Simulation summary

crystal & case & functional & remark & result \\
\hline
amorphous InGaZnO4 of low density (5.24 g/cm³) & O atom (neighbours Ga at 1.87 Å (which has 4 O), Ga at 1.88 Å (4 O), In at 2.20 Å (5 O)), defect-free, quenched sample 8, 1 eV broadening, energy scale calibrated to ZnO's measured peak & LAK with a full core hole on r2SCAN geometries & such values missed their lab check; a learned potential made the glass & onset of the O K-edge absorption (where the cross-section reaches 0.25 Mb) 532.08 eV; centroid of the O K-edge absorption (over 528 to 548 eV) 538.34 eV; peak energy of the O K-edge absorption (1st of 3 peaks) 534.8 eV; peak energy of the O K-edge absorption (2nd of 3 peaks) 542.4 eV; peak energy of the O K-edge absorption (3rd of 3 peaks) 546.3 eV \\
amorphous GaZnO_x (Ga/Zn = 5/1) & O atom (of those within 4 Å) whose 1s level changes most at an O vacancy (charge +2) & r2SCAN with half a core hole & such values missed their lab check; a learned potential made the glass; some sites include a lasting rearrangement of the glass & onset of the O K-edge absorption (where the cross-section reaches 0.25 Mb, with 1 eV broadening, calibrated to ZnO's measured peak, mean over 35 sites) 532.72 eV; onset of the O K-edge absorption (where the cross-section reaches 0.25 Mb, with 1 eV broadening, calibrated to ZnO's measured peak, lowest of 35 sites) 531.76 eV; onset of the O K-edge absorption (where the cross-section reaches 0.25 Mb, with 1 eV broadening, calibrated to ZnO's measured peak, highest of 35 sites) 533.62 eV; scatter (1σ) of the onset of the O K-edge absorption (over 35 sites) 0.40 eV; onset of the O K-edge absorption (where the cross-section reaches 0.25 Mb, with 1 eV broadening, calibrated to ZnO's measured peak, mean over the 6 sites where it's bonded to 2 Ga and 1 Zn) 532.67 eV; onset of the O K-edge absorption (where the cross-section reaches 0.25 Mb, with 1 eV broadening, calibrated to ZnO's measured peak, mean over the 20 sites where it's bonded to 3 Ga) 532.80 eV \\